CsKSn₂P₂ [P6₃/mmc, no. 194] by DFT-HSE06 → calculated E_g 0.99 eV
LuThB4 [P6/mmm] by DFT-r2SCAN → lowest principal value of ρ_e-ph at room temperature from the r2SCAN functional 16.60 μΩ cm, maximum-to-minimum directional resistivity ratio from the r²SCAN functional 1.06, Ziman resistivity ρ_e-ph at T = 77 K (r²SCAN) 1.79 μΩ cm, temperature coefficient of the phonon-limited resistivity at room temperature in r2SCAN 0.466 % per K, Drude relaxation time at room temperature (r2SCAN) 18.0 fs, r2SCAN plasma frequency 4.00 eV
Tl2HfSnSe4 [C2/c] by G₀W₀@r2SCAN (with r2SCAN's spin-orbit coupling added) → calculated lowest direct energy gap at the G0W0 level including spin–orbit interaction 1.93 eV, calculated offset of the smallest direct gap above the band gap in G0W0 with SOC 0.82 eV
PbTiO₃ (lead titanate) [Amm2, no. 38] by r2SCAN+rVV10 → theoretical density 8.12 g/cm3, energy above the convex hull of competing phases -36 meV per atom, atomization energy per atom 5.91 eV per atom [measured: PbTiO3 (P4mm): density 7.9 g/cm³ (single crystal)]
KB₃N₃F [P6̄, no. 174] by DFT-HSE06 → calculated E_g 6.00 eV
TlTaSe₂ [P6̄m2, no. 187] by DFT-r2SCAN → theoretical density 9.52 g/cm3, atomization energy per atom 4.53 eV per atom, DOS at the Fermi level 0.519 per eV per atom
Tl₄BS₃Br [Cm, no. 8] by DD-r2SCANH with spin-orbit coupling → calculated E_g 2.53 eV
RbLi2Au3Bi2 [R-3m] by DFT-r2SCAN → magnetization M 0.00 μB per atom